4Hb-TaS₂ [P6₃/mmc] / r2SCAN+rVV10 / nearest neighbours (Ta–S) 2.46 Å
Zr3AlN [Cmcm] / r²SCAN / nearest neighbours (Zr–N) 2.26 Å / nearest neighbours (Zr–Al) 2.88 Å
Ba3AlP3 [Cmce] / r2SCAN+rVV10 / nearest neighbours (Al–P) 2.41 Å / nearest neighbours (Ba–P) 3.21 Å
triclinic V₄OF₁₁ [P1] / r2SCAN+U / nearest neighbours (V–O) 1.65 Å / nearest neighbours (V–F) 1.90 Å